Calculated properties

| Crystal | Space group | Functional | Spin-splitting energy ΔE (VB) [meV] | Spin-splitting parameter α of the valence band [eV Å] | Conduction-electron spin splitting [meV] | k-linear conduction-band spin-splitting coefficient [eV Å] |
|---|---|---|---|---|---|---|
| monoclinic Ba2(C2O4)2·7H2O | C2/c | r2SCAN + spin-orbit coupling | 0.00 | 0.00 | 0.00 | 0.00 |
| BaBe2Cl6 | C2/c | r2SCAN + spin-orbit coupling | 0.00 | 0.00 | 0.00 | 0.00 |
| monoclinic C5H6N6 | P2/c | r2SCAN + spin-orbit coupling | 0.00 | 0.00 | 0.00 | 0.00 |
| monoclinic rubidium potassium protactinium sulfide Rb2KPaS4 | P2/m | r2SCAN + spin-orbit coupling | 0.00 | 0.00 | 0.00 | 0.00 |